Calculated properties

Calculations on NaWMoO6 (No. 99) (temperature: 1200) with PET-MAD, by heating in classical dynamics yield a transition temperature T_tr for the first symmetry change of the mean structure (uMLIP molecular dynamics) of 112 K.

With PET-OMat, by heating in classical dynamics, we obtain for MnMo2O7 (No. 148) (temperature: 800) a transition temperature T_tr for the first symmetry change of the mean structure (uMLIP molecular dynamics) of 275 K.

With PET-MAD, by heating in classical dynamics, we obtain for Ba2SrTeO6 (R-3) (temperature: 1600) a transition temperature T_tr for the first symmetry change of the mean structure (uMLIP molecular dynamics) of 250 K.